We ran AM05 on merenskyite (palladium ditelluride) (shear strain of +2.25% between the [0001] and [1-100] directions) and found that its computed E_gap is 0.00 eV. Experiment gives unstrained PdTe2 (C6, P-3m1) a band gap of 0 eV (a metal, no gap).
We ran optB88-vdW on NiAlF6 [R-3] (remark: doubtful) and found that its cell volume per atom is 10.4 Å³ per atom.
We ran PET-OMat-S (machine-learned potential) on tetragonal MnCo2Pd9 [P4/mmm] (keeping the MnCo2Ni9 lattice) and found that its Hill-averaged shear modulus G_H is 202.3 GPa, its Young's modulus (Voigt–Reuss–Hill average) is 552.7 GPa, its stiffness matrix element C11 is 827.1 GPa, its stiffness matrix element C12 is 619.4 GPa, its stiffness matrix element C13 is 614.4 GPa and its stiffness matrix element C33 is 829.8 GPa.
We ran HSE06 hybrid DFT on trigonal Hf3TiP4 [P3m1] and found that its density of states N(E) averaged over approximately E_F ± 0.4 eV is 0.238 states/eV per atom.